With PBE, we obtain for OsMgO3 (R-3, No. 148) an energy of formation of -1.51 eV per atom. With PBEsol, we obtain for CrWO6 (P4/mbm, No. 127) an energy of formation of -1.74 eV per atom.